DFT results

Cs4TaV3N8 (P-4m2) by DFT-r2SCAN -> mass density 5.343 g cm⁻³, average nearest-neighbour interatomic distance 2.220 Å, lattice parameter a 5.985 Å, unit-cell edge length c 8.482 Å, ⟨d⟩ from the V site to its 4 NNs 1.804 Å
Mg4CdBeS6 (P2/m) by DFT-HSE06 -> mass density 3.247 g cm⁻³, average nearest-neighbour interatomic distance 2.453 Å, lattice parameter a 6.374 Å, cell length b 3.686 Å, unit-cell edge length c 8.949 Å, lattice angle β of the conventional cell 91.34 °
EuAgAl3 (I4mm) by DFT-PBEsol -> mass density 5.572 g cm⁻³, average nearest-neighbour interatomic distance 2.682 Å, lattice parameter a 4.257 Å, unit-cell edge length c 11.21 Å, ⟨d⟩ from the Eu site to its 16 NNs 3.392 Å
CaPt2Al (P4/mmm) by DFT-r2SCAN -> mass density 11.14 g cm⁻³, average nearest-neighbour interatomic distance 2.717 Å, lattice parameter a 3.024 Å, unit-cell edge length c 7.452 Å, ⟨d⟩ from the Ca site to its 12 NNs 3.063 Å
Cr2Mo5 (C2/m) by DFT-r2SCAN -> mass density 9.553 g cm⁻³, average nearest-neighbour interatomic distance 2.638 Å, lattice parameter a 9.709 Å, cell length b 3.072 Å, unit-cell edge length c 6.876 Å, lattice angle β of the conventional cell 98.26 °
Mg4HfTiO8 (P-1) by DFT-r2SCAN -> mass density 4.423 g cm⁻³, average nearest-neighbour interatomic distance 1.958 Å, lattice parameter a 5.697 Å, cell length b 5.985 Å, unit-cell edge length c 5.990 Å, ⟨d⟩ from the Hf site to its 6 NNs 2.085 Å
Au6InSn (Cmmm) by DFT-r2SCAN -> mass density 15.27 g cm⁻³, average nearest-neighbour interatomic distance 2.800 Å
Ba4IrS6 (R-3c) by DFT-r2SCAN -> mass density 5.187 g cm⁻³, average nearest-neighbour interatomic distance 2.699 Å, lattice parameter a 11.83 Å, unit-cell edge length c 14.79 Å, average distance from the S site to the atoms in its nearest-neighbour shell 2.454 Å
Cu2CdSnTe4 (I-4) by DFT-r2SCAN -> mass density 5.965 g cm⁻³, average nearest-neighbour interatomic distance 2.637 Å [observed: Cu2CdSnTe4 (stannite, I-42m): density 6.127 g/cm³ (300 K, X-ray)]
PtRhNiAl3 (P4mm) by DFT-r2SCAN -> mass density 9.221 g cm⁻³, average nearest-neighbour interatomic distance 2.545 Å
In4GaP5 (I-4) by DFT-r2SCAN -> mass density 4.632 g cm⁻³, average nearest-neighbour interatomic distance 2.461 Å, lattice parameter a 9.182 Å, unit-cell edge length c 5.815 Å, ⟨d⟩ from the P site to its 4 NNs 2.518 Å
Au4AgGa (Cmmm) by DFT-r2SCAN -> mass density 15.48 g cm⁻³, average nearest-neighbour interatomic distance 2.791 Å, lattice parameter a 4.804 Å, cell length b 9.066 Å, unit-cell edge length c 4.756 Å, ⟨d⟩ from the Ga site to its 14 NNs 3.004 Å
Ca2TaCo4Si3 (P-4m2) by DFT-r2SCAN -> mass density 6.290 g cm⁻³, average nearest-neighbour interatomic distance 2.479 Å, lattice parameter a 3.909 Å, unit-cell edge length c 10.04 Å, average distance from the Co site to the atoms in its nearest-neighbour shell 2.355 Å
MnCo2Sn (Fm-3m), +1% uniaxial strain along [110] by DFT-PBEsol -> mass density 9.388 g cm⁻³, average nearest-neighbour interatomic distance 2.549 Å, distance from manganese to the closest atom in its first coordination shell 2.548 Å, maximum first-shell Mn–neighbour separation r_max 2.569 Å, mean ε_trans -0.294 %
Nb2Sn3Te10 (C2/m) by r²SCAN+D3(BJ) -> mass density 6.571 g cm⁻³, average nearest-neighbour interatomic distance 2.844 Å, lattice parameter a 37.11 Å, cell length b 3.829 Å, unit-cell edge length c 6.471 Å, lattice angle β of the conventional cell 92.44 °
TaTiSe4 (P-3m1) by r²SCAN+D3(BJ) -> mass density 6.892 g cm⁻³, average nearest-neighbour interatomic distance 2.569 Å, lattice parameter a 3.511 Å, unit-cell edge length c 12.29 Å, ⟨d⟩ from the Ti site to its 6 NNs 2.541 Å
uranium dibismuthide (Pnma) by DFT-PBEsol -> mass density 12.61 g cm⁻³, average nearest-neighbour interatomic distance 3.152 Å, lattice parameter a 7.634 Å, cell length b 4.321 Å, unit-cell edge length c 10.48 Å, average distance from the Bi site to the atoms in its nearest-neighbour shell 3.266 Å [observed: UBi2 (tetragonal, P4/nmm): density 12.38 g/cm³]
Ni6Ga2In (C2/m) by DFT-r2SCAN -> mass density 9.165 g cm⁻³, average nearest-neighbour interatomic distance 2.445 Å, lattice parameter a 4.373 Å, cell length b 12.96 Å, unit-cell edge length c 4.398 Å, lattice angle β of the conventional cell 118.2 °
Ba2PtPdPb4 (Amm2) by DFT-r2SCAN -> mass density 10.08 g cm⁻³, average nearest-neighbour interatomic distance 3.022 Å, lattice parameter a 8.018 Å, cell length b 4.642 Å, unit-cell edge length c 12.43 Å, ⟨d⟩ from the Pb site to its 8 NNs 3.229 Å
scheelite-type lead tungstate (I41/a) by DFT-PBEsol -> mass density 8.501 g cm⁻³, average nearest-neighbour interatomic distance 1.925 Å, lattice parameter a 5.457 Å, unit-cell edge length c 11.94 Å, ⟨d⟩ from the Pb site to its 8 NNs 2.609 Å [observed: density 8.23 g/cm³ (tetragonal), a = 5.46, c = 12.05 Å (stolzite)]
Au3Ag4Zn2In3 (P3m1) by DFT-r2SCAN -> mass density 11.13 g cm⁻³, average nearest-neighbour interatomic distance 2.842 Å, lattice parameter a 3.075 Å, unit-cell edge length c 27.27 Å, ⟨d⟩ from the Zn site to its 12 NNs 2.945 Å
AgScSe2 (P3m1) by DFT-HSE06 -> mass density 5.381 g cm⁻³, average nearest-neighbour interatomic distance 2.641 Å, lattice parameter a 3.955 Å, unit-cell edge length c 7.081 Å, ⟨d⟩ from the Sc site to its 6 NNs 2.722 Å [observed: AgScSe2 (orthorhombic, AgErSe2 type, P212121): density 5.33 g/cm³ (X-ray density)]
CdGa7 (Fm-3m) by DFT-r2SCAN -> mass density 6.750 g cm⁻³, average nearest-neighbour interatomic distance 2.967 Å, lattice parameter a 8.391 Å, ⟨d⟩ from the Ga site to its 12 NNs 2.967 Å
HgMg2SeTe2 (C222) by DFT-r2SCAN -> mass density 5.683 g cm⁻³, average nearest-neighbour interatomic distance 2.751 Å, lattice parameter a 4.475 Å, cell length b 7.441 Å, unit-cell edge length c 10.24 Å, ⟨d⟩ from the Mg site to its 4 NNs 2.746 Å
Sr4In2Ag6Sn3Ge5 (Fmm2) by DFT-r2SCAN -> mass density 6.817 g cm⁻³, average nearest-neighbour interatomic distance 2.826 Å, lattice parameter a 8.842 Å, cell length b 8.974 Å, unit-cell edge length c 23.90 Å, average distance from the Ag site to the atoms in its nearest-neighbour shell 2.802 Å
Cs2Rb2NiPdSe4 (Pmm2) by DFT-r2SCAN -> mass density 4.993 g cm⁻³, average nearest-neighbour interatomic distance 2.900 Å, lattice parameter a 3.734 Å, cell length b 7.810 Å, unit-cell edge length c 10.47 Å, average distance from the Rb site to the atoms in its nearest-neighbour shell 3.650 Å
Ta2SnS6 (P1), P1 order by rVV10 -> mass density 5.236 g cm⁻³, average nearest-neighbour interatomic distance 2.408 Å, lattice parameter a 7.237 Å, cell length b 7.593 Å, unit-cell edge length c 8.182 Å
Nb5S2 (I4/mmm) by r²SCAN+D3(BJ) -> mass density 7.438 g cm⁻³, average nearest-neighbour interatomic distance 2.605 Å, lattice parameter a 3.306 Å, unit-cell edge length c 21.60 Å, ⟨d⟩ from the S site to its 9 NNs 2.836 Å
Nb3Ni4 (I4/mmm) by DFT-r2SCAN -> mass density 8.838 g cm⁻³, average nearest-neighbour interatomic distance 2.583 Å, lattice parameter a 3.156 Å, unit-cell edge length c 19.38 Å, average distance from the Nb site to the atoms in its nearest-neighbour shell 2.804 Å
MnGe (P213), -3% uniaxial strain along [001] by DFT-PBEsol -> mass density 8.402 g cm⁻³, average nearest-neighbour interatomic distance 2.373 Å, distance from germanium to the closest atom in its first coordination shell 2.373 Å, maximum first-shell Ge–neighbour separation r_max 2.909 Å, mean ε_trans 0.694 %
In2GaAs3 (C2/m) by DFT-PBEsol -> mass density 6.659 g cm⁻³, average nearest-neighbour interatomic distance 2.659 Å, lattice parameter a 5.669 Å, cell length b 5.543 Å, unit-cell edge length c 16.64 Å, lattice angle β of the conventional cell 90.84 °
NaCoC4O4 (I-4m2) by DFT-r2SCAN -> mass density 2.164 g cm⁻³, average nearest-neighbour interatomic distance 1.352 Å, lattice parameter a 7.892 Å, unit-cell edge length c 4.778 Å, ⟨d⟩ from the Na site to its 4 NNs 2.420 Å